First-principles data

r²SCAN+D3(BJ) gives orthorhombic TaW2 (Cmmm, orthorhombic) an atomic volume of 16.3 Å3/atom. r²SCAN+D4 gives monoclinic As2BrClSr4 (P2/m, monoclinic) (biaxially strained by +2% in the (100) plane, cell otherwise fixed) a calculated minimum direct energy gap of 1.752 eV. SevenNet-l3i5 (machine-learned potential) gives cubic Ni2Ta (Fd-3m, cubic) a frequency of the highest optical mode at Γ in the computed cell of 391.4 cm⁻¹. r²SCAN predicts that AuAg3 (I4/mmm) has a basal-plane resistivity due to electron-phonon scattering at 300 K of 2.593 micro-ohm cm, a c-axis electron-phonon resistivity at 300 K of 2.427 micro-ohm cm, an electron-phonon coupling constant λ of 0.162 and an electron mean free path at 300 K of 38.54 nm.